| crystal | space group | case | functional | remark | result |
|---|---|---|---|---|---|
| F⁻ + CF<sub>2</sub>CF<sub>2</sub>CN⁺ ion-pair channel of gas-phase C<sub>2</sub>F<sub>5</sub>CN under electron impact | - | parent molecule: pentafluoropropionitrile | PBE0-D3(BJ)//ωB97X-D3(BJ) | not checked against measurements | 0 K thermochemical limit for the reaction 11.38 eV |
| bare W(110) | - | reaction [C5H7O2]* + Mo(MeCp)(CO)2(NO) → [C5H7O2]Mo(MeCp)(CO)(NO)* + CO (Mo(MeCp)(CO)2(NO) = dicarbonyl(methylcyclopentadienyl)(nitrosyl)molybdenum) at a full inhibitor layer of acetylacetone (enol) (bound by Hacac → C5H7O2* + ½ H2; 2.7 per nm²), 1.48 nm² cell | rev-vdW-DF2//r2SCAN+rVV10 | not checked against measurements; a spectator ligand has slipped on or left its metal; an unconfirmed saddle | apparent activation energy relative to the separated reactants 2.14 eV; reaction barrier from the adsorbed state 2.63 eV |
| vapor-phase conversion of ZrCl<sub>4</sub> and AlH<sub>3</sub> into ZrHCl<sub>3</sub> and AlH<sub>2</sub>Cl by exchange of ligands | - | - | PW6B95-D3(BJ)//ωB97X-D3(BJ) | not checked against measurements | 298 K reaction enthalpy 37.6 kJ/mol |
| 4H-silicon carbide | - | O<sub>C</sub>–v<sub>C</sub> pair, 4H polytype, charge +1, spin 1/2, on the hexagonal site of C and the quasi-cubic site of C, about Cs symmetry, nucleus: C with 4 Si at 1.86 to 1.90 Å, 1.89 Å from the atom with the most spin, mean of 2 alike | DD-PBE0 on HSE06 geometries | - | ¹³C Fermi contact term a 6.46 MHz; ¹³C anisotropic hyperfine parameter b (A∥ = a + 2b) 1.92 MHz; Voronoi spin population of the atom 0.018 electrons |
| polar orthorhombic (Pca21) Hf0.5Zr0.5O2 with Ti on 6.25% of the cation sites | - | clamped to the polar phase's (111) plane at +3% biaxial strain, in its own lowest orientation, one quasi-random Hf15Zr15Ti2O64 cell | r2SCAN+rVV10 | - | mean Ti charge state from Bader partitioning, positive for electron loss 2.36 e; mean Hf charge state from Bader partitioning, positive for electron loss 2.73 e; mean Zr charge state from Bader partitioning, positive for electron loss 2.69 e; mean O charge state from Bader partitioning, positive for electron loss -1.34 e |
| 2H-MoSe2 (P63/mmc) with Nb on 4.17% of the Mo sites (6.7×10²⁰ cm⁻³) | - | bulk layered crystal, periodic array of neutral dopants, at the undoped r2SCAN+rVV10 lattice, no spin-orbit coupling | HSE06 on r2SCAN+rVV10 geometries | not checked against measurements; the sampled k-points may miss some valleys | valence band maximum relative to the Fermi level 0.285 eV; depth of E<sub>F</sub> below the CB edge 1.607 eV |
| second transition state in the aqueous cleavage of the Si-N bond of Si(NH2)2(OH)-NHSiH3 (a cluster model of silicon nitride) by H2O2 (keeping its O-O bond) | - | 3 further explicit waters, etchant at 1 mol/L, associative path; at this point: H transfer | B3LYP-D4/C-PCM | - | Si–N distance to the leaving group 1.881 Å; imaginary frequency (absolute value) 982 1/cm |
| interface between hcp Os(0001) and hcp Ru(0001) | - | listed from the bottom up, strained by up to 0.6%, close-packed rows parallel | r2SCAN + Landauer transport | this method missed its lab check; an idealized interface | Sharvin-corrected specific resistance 0.0764 fΩ m²; average electron reflection coefficient, incident from the bottom Os 3.88 %; mean electron reflectivity seen from the upper Ru 17.1 %; Landauer conductance divided by cross-sectional area 1.371 ×10¹⁵ S/m² |
| the reaction MoCl5* + Si* → MoCl4* + SiCl* on Mo(111) | - | - | r2SCAN+rVV10//rev-vdW-DF2 | this method puts whole depositions too far uphill | reaction energy at infinite separation of the adsorbed species 0.79 eV |
| F at the Ir/TiN coincidence phase boundary with (111) planes facing each other and N-terminated TiN | - | one solute atom per 1.02 nm², matched at 16:13 surface cells, rotated by 13.9°, TiN strained by 0.8% and 0.8% | PBEsol | the same calculation in r2SCAN missed its lab check; an idealized interface, with no sites tried inside the TiN | Δ(2γ_int) per solute atom in the Rice-Wang model, solute on the TiN fracture surface (negative = embrittling) -2.24 eV |
| GaN(10-10) surface without adsorbates | - | reaction HfCl4 → HfCl3* + Cl* (dissociative adsorption), 0.99 nm² cell | transition-state theory on HSE06-D3(BJ)//r2SCAN+rVV10 | r2SCAN+rVV10 missed its lab check on barriers | log10(k/s⁻¹) from the adsorbed state at 100 °C 8.5; log10(k/s⁻¹) from the adsorbed state at 200 °C 9.4; log10(k/s⁻¹) from the adsorbed state at 300 °C 10.1; log10(k/s⁻¹) from the adsorbed state at 400 °C 10.5 |
| bare Si(100), with buckled dimers (p(2×2)) | - | band of the N-C stretch of CH3 bonded to N (mixed with the rock of CH3 bonded to C; the lower in wavenumber of 2 such; 2 modes per cell) at the reacting site after the step Hf(NEtMe)4 → Hf(NEtMe)3* + NEtMe*, 1.2 nm² cell | r2SCAN+rVV10 | not checked against measurements; this method's intensities are noisy on Si and Ge, and weak ones by twofold or more; the product may have lower forms | absolute IR intensity A per cell (E-field perpendicular to the surface) 7.1 km/mol |
| insertion reaction HfCl<sub>4</sub> + SiCl<sub>2</sub> → Hf(SiCl<sub>3</sub>)Cl<sub>3</sub> in the gas phase | - | - | CCSD(T)//ωB97X-D3(BJ) | the same calculation in ωB97M-V missed its lab check on transition metals' reaction enthalpies; the bond is only partly broken in the product | 298 K reaction enthalpy -35.9 kJ/mol |
| gas-phase dissociation ScH(OMe)2 → Sc(OMe)2 + H | - | - | PBE0-D3(BJ)//ωB97X-D3(BJ) | not checked against measurements | 0 K bond dissociation energy 2.91 eV |
| gas-phase dissociation FeCpCl(CO)⁻ → FeCl(CO)⁻ + Cp | - | - | ωB97M-V//ωB97X-D3(BJ) | not checked against measurements; a ground state's spin is unsure; spin-contaminated | dissociation energy at 0 K 2.84 eV |
| 2H-MoS2 | P63/mmc | vacancy of S next to a vacancy of S, 2H polytype, at the measured lattice, charge 0, atom: S with 3 Mo at 2.38 to 2.44 Å, 3.1 Å from the defect | HSE06 ΔSCF on r2SCAN geometries | such values missed their lab check, which had only other elements | S 2p core-level shift (CLS) referenced to the ideal bulk crystal 0.08 eV |
| one NH3 molecule on free-standing monolayer h-BN with a ten-atom hole (two fused rings) whose 8 rim atoms each carry one H | - | the relaxed defect's two sides differ, and one is called the upper | HSE06-D3(BJ) on r2SCAN+rVV10 geometries | r2SCAN+rVV10 missed its lab check on the few such cases measured | adsorption energy (in its physisorption well on the upper side, negative if bound) -0.290 eV |
| rutile TiO2 with 2 Al for Ti and 1 O vacancy in 8 formula units | - | lowest arrangement found, (101) film at +2% biaxial strain, space group P1 | r2SCAN+rVV10 | not checked against measurements | strain-induced energy change ΔE from the zero-stress state 24.6 meV per formula unit; mean in-plane stress σ<sub>∥</sub> (tension positive) 6.1 GPa |
| Cl-terminated Si<sub>0.5</sub>Ge<sub>0.5</sub>(100)-(2×1) (one Cl per dimer atom) | - | reaction Cl* + AsH3 → AsH2* + HCl, 1.22 nm² cell, gas at 10 Pa | transition-state theory on optB88-vdW//r2SCAN+rVV10 | r2SCAN+rVV10 missed its lab check on sticking probabilities; one random arrangement of the alloy | Arrhenius activation energy at 250 °C, relative to the adsorbed state 1.01 eV; log10 of the first-order rate constant for reaction of the adsorbed species, in s⁻¹, at 250 °C 1.1; decadic logarithm of the reverse reaction rate constant, k in s⁻¹, at 250 °C 7.4; decadic logarithm of the reaction probability per incident molecule at 250 °C -11.8 |
| N_O in amorphous In-Ga-Zn-O (In:Ga:Zn = 3:1:1) | - | at an O site originally bonded to Zn at 2.07 Å, In at 2.12 Å, In at 2.16 Å, In at 2.22 Å | HSE06 (relaxed in HSE06) | a learned potential made the glass; not checked against measurements, and a related check on crystals missed; one site in one model | effective U of the defect -0.65 eV |
| the gas-phase ion-pair formation e⁻ + GaI3 → GaI2⁺ + I⁻ + e⁻ | - | - | ωB97M-V//ωB97X-D3(BJ) | not checked against measurements | 0 K thermochemical limit for the reaction 7.17 eV |
| organosilica glass (SiCOH) with equimolar CH3 and Si (model composition Si<sub>22</sub>C<sub>22</sub>O<sub>33</sub>H<sub>66</sub>) | - | reaction Si-O + HCl → Si-Cl + H-O of one molecule with one Si-O bond, at one 1.63 Å bond picked as typical, with the attacked Si bonded to 3 O and 1 C, and the leaving O to 2 Si at an angle of 145° to the bond, with the molecule beside it, before it reacts | r2SCAN+rVV10 | the glass is a bond-switching model | Si–O distance (attacked atom to leaving atom) 1.63 Å; internuclear distance r between the attacked silicon and the chlorine of the attacking molecule 5.28 Å; internuclear distance r from the transferred H to the Cl of the attacking molecule 1.31 Å; leaving O–transferred H separation 6.10 Å |
| clean TiN (100) facet | - | reaction Mo(NtBu)2(NMe2)2 → Mo(NtBu)2(NMe2)* + NMe2* (Mo(NtBu)2(NMe2)2 = bis(tert-butylimido)bis(dimethylamido)molybdenum) at a full inhibitor layer of bis(dimethylamino)dimethylsilane (bound by SiMe2(NMe2)2 → SiC4H12N* + C2H6N*; 1.1 per nm²), less one molecule per cell,, 1.78 nm² cell | r2SCAN+rVV10 | an unconfirmed saddle | Mo–N distance of the forming or breaking bond in the activated complex 2.56 Å; N–Ti distance of the forming or breaking bond in the activated complex 2.28 Å |
| Ni/Si-terminated NiSi(111) with adsorbed CH<sub>2</sub>C(NH<sub>2</sub>)NH<sub>2</sub> | - | - | r2SCAN+rVV10//rev-vdW-DF2 | the same calculation in rev-vdW-DF2 missed its lab check on binding energies | ΔG<sub>ads</sub> (harmonic approximation, 200 °C, 10 Pa) -1.16 eV; ΔG<sub>ads</sub> (harmonic approximation, 300 °C, 10 Pa) -0.88 eV; ΔG<sub>ads</sub> (harmonic approximation, 400 °C, 10 Pa) -0.59 eV |